Calculated properties

- PtHfSSe3, sheet, +3% biaxial strain in its plane: PBE energy relative to the unstrained cell 16.64 meV/atom, mean in-plane stress, positive in tension 2.195 N/m